Crystal & Space group & Method & Volume per atom [Å³ per atom] \\
\hline
monoclinic Bi$_{4}$Se$_{7}$S & Cm & r²SCAN+D3(BJ) & 27.4 \\